{"compound": "HfCl4 on the chlorinated rutile TiO2(110) surface carrying 2.6 terminal and 2.6 bridging Cl atoms per nm²", "system": "coverage 0.87 per nm², intact", "method": "r2SCAN+rVV10", "remark": "not checked against measurements; depends on the slab's thickness", "E_ads (negative for stable adsorption) [eV]": -1.06}
{"compound": "gaseous InBr3(py)", "system": "name: tribromo(pyridine)indium", "method": "ωB97M-V//ωB97X-D3(BJ)", "remark": "not checked against measurements", "IP_vert [eV]": 9.84, "adiabatic ionisation energy [eV]": 9.03, "vertical electron affinity (VEA) [eV]": 0.79, "electron affinity (adiabatic) [eV]": 1.34, "anion vertical detachment energy [eV]": 1.69}
{"compound": "Zr substituted at the Ru position in non-crystalline Ru50Ta50", "system": "mean over sites", "method": "RPBE on r2SCAN geometries", "remark": "not checked against measurements; a learned potential made the glass; some hops differ from the host atom's; only 2 sites gave a value; sites were chosen for an easy hop of the host's atom", "solute–vacancy binding energy for an adjacent Ru vacancy (positive = attraction) [eV]": 0.38}
{"compound": "monoclinic HfO2", "system": "V_O-V_O pair, charge -1, spin 1/2, on the O site with 4 Hf at a mean 2.20 Å and the O site with 4 Hf at a mean 2.20 Å, about Ci symmetry, nucleus: Hf with 6 O at 2.05 to 2.26 Å, 3.42 Å from the atom with the most spin, mean of 2 alike", "method": "DD-PBE0 on HSE06 geometries", "Voronoi spin population of the atom [electrons]": 0.019}
{"compound": "Al(N(CH3)2)Br* on Al-terminated Al3Ta(110)", "method": "RPBE//rev-vdW-DF2", "remark": "the same calculation in rev-vdW-DF2 missed its lab check", "formation energy relative to Al(s), HBr(g), CH4(g), NH3(g) and H2(g) [eV]": 0.16}
{"compound": "wet-etch step in which H3PO4 in water breaks the Sc-O bond of the Sc2O3 cluster model Sc(OH)2(H2O)-OSc(OH)2(H2O)", "system": "3 further explicit waters, etchant at 1 mol/L, a path on which the metal first binds the new group", "method": "ωB97M-V/SMD//B3LYP-D4", "remark": "this method missed its lab check; the metal has fewer neighbors than in many solids, so may react far more easily than its film; the metal may hold too few waters; ωB97M-V's barriers on metals are below measured ones; forms with a further bridge, which can be much lower, were left out", "gas-phase electronic energy component of the Gibbs free energy of activation at 25 °C [kJ/mol]": 25.3, "implicit solvation contribution to the free energy barrier at 25 °C [kJ/mol]": 25.5, "zero-point vibrational energy (ZPVE) contribution to the Gibbs energy of activation at 25 °C [kJ/mol]": 2.8, "thermal enthalpy contribution to the Gibbs free energy of activation at 25 °C [kJ/mol]": -3.8, "ΔG‡ − ΔH‡ at 25 °C (entropic term, −TΔS‡) [kJ/mol]": 7.5}
{"compound": "gas-phase dissociative ionization e⁻ + Rh(EtCp)(CO)2 → Rh(CO)2⁺ + EtCp + 2 e⁻", "method": "ωB97M-V//ωB97X-D3(BJ)", "remark": "not checked against measurements; a ground state's spin is unsure", "0 K thermochemical limit for the reaction [eV]": 11.39}
{"compound": "gas-phase abstraction Ir(EtCp)(cod) + OH → Ir(cyclo[CH2CH2CHCHCH2CHCHCH])(EtCp) + H2O", "system": "cod: 1,5-cyclooctadiene", "method": "ωB97X-D3(BJ)", "298 K reaction entropy at 1 bar [J/(mol K)]": 15.2, "ΔZPE of reaction [kJ/mol]": -4.6}
{"compound": "amorphous In-Ga-Zn oxide (In:Ga:Zn = 1:3:2)", "system": "O atom (neighbours Ga at 1.89 Å (which has 4 O), Ga at 2.08 Å (5 O), Zn at 2.09 Å (4 O), Zn at 2.12 Å (5 O)), defect-free, quenched sample 3, 1 eV broadening, energy scale calibrated to ZnO's measured peak", "method": "LAK with a full core hole on r2SCAN geometries", "remark": "not checked against measurements; a learned potential made the glass", "X-ray absorption cross-section σ at O K-edge peak 1 of 3 [Mb]": 1.11, "oxygen K-edge photoabsorption cross section at peak 2 of 3 [Mb]": 1.05, "σ_peak (O K-edge XAS, peak 3 of 3) [Mb]": 0.62}
{"compound": "CF2 on TiN(111) capped by 1 ML O in the N lattice sites of the next layer", "system": "coverage 1.08 per nm², intact", "method": "r2SCAN+rVV10", "remark": "an idealized termination", "sum of the net atomic Bader charges over the adsorbate [e]": 0.22, "adsorbate-induced work function change [eV]": 0.11}
{"compound": "the aqueous conversion of [Ni(CH3S)(H2O)5]⁺ (octahedral, triplet, ligand bound by 1 thiol S) to [Ni(CH3S)(H2O)4]⁺ (trigonal bipyramidal, triplet, ligand bound by 1 thiol S)", "system": "balanced by liquid water; ligand, in any protonation state: methanethiolate", "method": "r2SCAN-D4/SMD//B3LYP-D4 with no outer waters", "remark": "not checked against measurements", "standard Gibbs energy change at 25 °C [kJ/mol]": 8.7}
{"compound": "single H atom inserted into amorphous Ta4N5", "system": "mean over cells", "method": "r2SCAN meta-GGA", "remark": "not checked against measurements; a learned potential made the glass", "zero-point correction to the solution energy at the most stable site (from H2 gas) [eV]": 0.10, "zero-point correction to the activation energy of permeation (from H2 gas) [eV]": 0.05, "zero-point correction to the activation energy of diffusion [eV]": -0.05}
{"compound": "*W(CO)6 + *O → *W(CO)5 + *CO2 on W(110)", "method": "RPBE//rev-vdW-DF2", "remark": "a lower minimum lies just before the saddle; DFT didn't follow the whole path", "transition-state energy relative to the separately adsorbed reactants [eV]": 0.64}
{"compound": "pair of neutral Al and Hf atoms in vacuum", "system": "lowest electronic state found", "method": "scalar-relativistic r2SCAN", "E(HOMO) at a distance of 1.2 Å [eV]": -3.32, "E(HOMO) at a distance of 1.3 Å [eV]": -3.82, "E(HOMO) at a distance of 1.4 Å [eV]": -3.92, "E(HOMO) at a distance of 1.5 Å [eV]": -4.02, "E(HOMO) at a distance of 1.6 Å [eV]": -4.11, "E(HOMO) at a distance of 1.8 Å [eV]": -4.30}
{"compound": "splitting of surface-bound Al(CH3CH(CH3)O)Cl into adsorbed Al(CH3CH(CH3)O) and one chlorine adatom on an Al3Ti(110) slab terminated by aluminum", "method": "rev-vdW-DF2", "length of the breaking Al-Cl bond in the transition state [Å]": 3.58, "imaginary frequency of the transition state (magnitude, rigid slab) [cm⁻¹]": 40, "q_ads(TS), net Bader charge [e]": -1.39, "change in forward activation energy on including zero-point energy [eV]": -0.02}
{"compound": "wz-GaN with a cation-site Dy concentration of 33.3%", "system": "stress-free, one quasi-random Ga32Dy16N48 cell, single domain", "method": "r2SCAN+rVV10", "clamped-ion term e33^(0) [C m⁻²]": -0.84, "e33, ionic part [C m⁻²]": 2.55, "elastic stiffness coefficient C33, clamped-ion contribution [GPa]": 340}
{"compound": "the reaction IrF6(g) + 3 HCOOH(g) → Ir(s) + 3 CO2(g) + 6 HF(g)", "method": "ωB97M(2) with measured sublimation enthalpies", "remark": "the same calculation in ωB97M-V missed its lab check", "298 K reaction enthalpy [eV]": -7.50}
{"compound": "ordered Ge0.25Si0.75", "space_group": "No. 115", "system": "Bi_Si center, an ordered alloy, on the 2g site with 2 Si + 2 Ge neighbours at a mean 2.38 Å", "method": "HSE06 hybrid DFT", "minimum Bi–Si interatomic distance in charge state +1 [Å]": 2.61, "off-center distance of the Bi dopant, charge state +1 [Å]": 0.01, "minimum Bi–Si interatomic distance in charge state 0 [Å]": 2.64, "off-center distance of the Bi dopant, charge state 0 [Å]": 0.03}
{"compound": "gas-phase dissociation GaMe(Me-amd) → GaMe + Me-amd", "system": "Me-amd: N,N'-dimethylacetamidinato", "method": "ωB97M-V//ωB97X-D3(BJ)", "remark": "not checked against measurements", "dissociation energy at 0 K [eV]": 2.18}
{"compound": "interstitial hydrogen in amorphous indium gallium oxide (In:Ga = 1:2)", "system": "mean over sites", "method": "HSE06 (relaxed in HSE06)", "remark": "a learned potential made the glass; probably too shallow; leaves out levels buried in the valence band, so may be too shallow", "filled Kohn-Sham level of H relative to the conduction band minimum, charge -1 [eV]": -2.45}
{"compound": "Si0.5Ge0.5(100)-(2×1), with one F on each dimer atom", "system": "etch step F(g) → F (on the site's own Si), with the surface's Si-Si parted (the first reaction of F• near the Si-Ge back bond of (*Ge)(*Si)SiF2; once the site has reacted with 1 F2), at a site where one Si atom starts bonded to F at 1.59, F at 1.59, Si at 2.34, Ge at 2.38 Å, 1.22 nm² cell", "method": "r2SCAN+rVV10", "remark": "one random arrangement of the alloy", "ZPE correction to the reaction energy (separated reactants → product) [eV]": 0.07}
{"compound": "solid Zr(C8H11)2Cl2 (C8H11 has SMILES Cc1c[c-](C)cc1C)", "system": "molecular crystal, space group C2/c, 2 formula units per primitive cell", "method": "r2SCAN-D4//rev-vdW-DF2", "remark": "the same calculation in rev-vdW-DF2 missed its lab check on differences between like compounds", "energy of sublimation in the static-lattice approximation [kJ/mol]": 119.0, "approximate solid-to-gas enthalpy change at 298 K (static energy change − 2RT) [kJ/mol]": 114.1, "D4 term of the sublimation energy excluding zero-point and thermal effects [kJ/mol]": 71.1}
{"compound": "gas-phase reaction SnH3(SiH3) → SnH3 + SiH3", "method": "r2SCAN-D4//PBE0-D3(BJ)", "bond dissociation enthalpy at 298 K [kJ/mol]": 259.2}
{"compound": "adsorption system of ZrI4 on hydroxylated Al2O3(0001) (α phase), 15.3 bridging OH nm^-2", "system": "coverage 0.73 per nm², intact", "method": "rev-vdW-DF2//r2SCAN+rVV10", "remark": "not checked against measurements", "E_ads (negative for stable adsorption) [eV]": -2.55}
{"compound": "a-InGaZnO (In:Ga:Zn = 10:1:1)", "system": "In atom (bonded to 6 O; 3.81 Å from the defect) at interstitial H (charge +1; as a hydroxyl; nearest metals In at 2.6 Å, In at 2.6 Å, Ga at 2.7 Å, In at 3.1 Å and Zn at 3.2 Å)", "method": "r2SCAN meta-GGA", "remark": "not checked against measurements; a learned potential made the glass; without the cell's charged background, about 0.2 eV higher per unit of positive charge; with the core hole its sign may differ", "In 1s binding energy shift without final-state effects, relative to the In average in the defect-free film [eV]": 0.00, "initial-state indium 1s core-electron binding energy minus that of the same atom without the defect [eV]": 0.03}
{"compound": "amorphous Si3N4 with 4.3 NH2 and 4.3 NH per nm²", "system": "reaction N-H* + HfCp(NMe2)3 → N-Hf(C5H5)(NMe2)2* + HNMe2 (HfCp(NMe2)3 = (cyclopentadienyl)tris(dimethylamido)hafnium) at a full inhibitor layer of acetic acid (bound by AcOH + NH2* → C2H3O2* + NH3; 4.3 per nm²), less one molecule per cell,, 1.16 nm² cell, gas at 10 Pa", "method": "transition-state theory on optB88-vdW//r2SCAN+rVV10", "remark": "not checked against measurements; its edge-sharing tetrahedra may be unusually reactive; one patch of a glass that a learned potential made; the slab has a lower form; with estimated vibrations", "Arrhenius activation energy of the surface reaction starting from the adsorbed state at 250 °C [eV]": 1.41, "lg(k/s⁻¹) for the reaction starting from the adsorbed state, 250 °C": -3.2, "log10(k_rev/s⁻¹) at 250 °C": 8.0, "log10 of the reactive sticking coefficient at 250 °C": -12.3}
{"compound": "pair of neutral Li and Pd atoms in vacuum", "system": "lowest electronic state found, relative to the separate atoms", "method": "scalar-relativistic Hartree-Fock", "remark": "not checked against measurements", "interaction energy ΔE_int at 0.1 Å [eV]": 9310.5, "interaction energy ΔE_int at 0.125 Å [eV]": 6411.0, "interaction energy ΔE_int at 0.15 Å [eV]": 4644.7, "interaction energy ΔE_int at 0.2 Å [eV]": 2735.2, "interaction energy ΔE_int at 0.25 Å [eV]": 1775.1, "interaction energy ΔE_int at 0.3 Å [eV]": 1195.9}
{"compound": "missing O atom near the interface of noncrystalline Al2O3 with the β-Ga2O3(-201) surface", "system": "5.0 Å into the amorphous Al2O3 from interface 1, total charge +1, reaction: H in the O vacancy → the vacancy + H on a nearby anion", "method": "HISS + transition-state theory with a kT/h prefactor", "remark": "one path at one site in one model; the reactants have a lower arrangement; not checked against measurements", "log10(kf/s⁻¹) with zero-point energy correction at 125 °C": -23.1, "log10(kf/s⁻¹) with zero-point energy correction at 400 °C": -8.2}
{"compound": "a-InGaZnO (In:Ga:Zn = 3:2:1)", "system": "H atom (neighbours Zn at 1.68 Å (which has 4 O); nearest O at 2.27 and 2.62 Å) at interstitial H (charge 0; as H on metal; nearest metals Zn at 1.7 Å, Ga at 2.5 Å, In at 2.8 Å, Ga at 2.9 Å and In at 2.9 Å)", "method": "LAK on r2SCAN geometries", "remark": "a learned potential made the glass; this form is never the stable one in HSE06", "Fermi contact term of the ¹H hyperfine interaction [MHz]": 814, "principal value of A(¹H) with the smallest magnitude [MHz]": 813, "principal ¹H hyperfine coupling constant of intermediate magnitude [MHz]": 815, "¹H hyperfine coupling tensor principal component (largest in magnitude) [MHz]": 816}
{"compound": "on Ru(0001), the step Ru(cyclo-CCH2CH2CHCHCH2CH2CH)(CO)3(a) → Ru(CO)3(a) + cyclo-CCH2CH2CHCHCH2CH2CH(a)", "method": "harmonic transition-state theory on optB88-vdW//rev-vdW-DF2", "remark": "the same calculation in rev-vdW-DF2 missed its lab check on barriers; a ligand is bound by another atom than usual; the saddle is mainly another motion than the bond's breaking", "log10 of the forward rate constant in s⁻¹ at 200 °C": 11.9, "log10 of the forward rate constant in s⁻¹ at 300 °C": 12.0, "log10 of the forward rate constant in s⁻¹ at 400 °C": 12.0}
{"compound": "bare Ta(110) surface", "system": "ordered monolayer of the phosphonic acid C10H6F17O3P (R-PO(OH)2 → RPO3H* + ½ H2, R = 1H,1H,2H,2H-perfluorodecyl), 3.26 molecules per nm², 1 per cell", "method": "rev-vdW-DF2", "remark": "not checked against measurements", "ΔE_rxn per molecule (vs uncoated surface + gas, negative if favourable) [eV]": -3.47, "SAM formation energy per area vs the unfunctionalized surface and gas-phase precursor (favorable when negative) [eV/nm²]": -11.3, "bare-surface work function Φ0 [eV]": 4.95}
{"compound": "gas-phase dissociative ionization e⁻ + SnH3(OSiMe3) → SnH3⁺ + OSiMe3 + 2 e⁻", "method": "B2GP-PLYP-D3(BJ)//ωB97X-D3(BJ)", "remark": "not checked against measurements", "0 K thermochemical limit for the reaction [eV]": 11.73}